First-principles data

compound  symmetry  system  theory  excess energy per unit surface area vs. the bulk and free H₂ molecules [J/m^2]
zinc blende Si₀.₅Ge₀.₅(110) surface  F4̄3m, No. 216  H-passivated thin film, t = 7.9 Å  SevenNet-0 (machine-learned potential)  0.138
Ge-I(110) surface  -  H-passivated thin film, t = 10.1 Å  PBE  0.252